Computed values

Formula, Space group, Case, measured, Method, Net magnetic moment [μB per atom]
hcp Co, "P63/mmc, #194", -1.6% biaxial strain in the (0001) plane, unstrained Co (P63/mmc): saturation moment per atom = 1.716 μB, WC, 1.58
CuIn2SnO6, P-6m2, at 10 GPa, -, r2SCAN, 0.12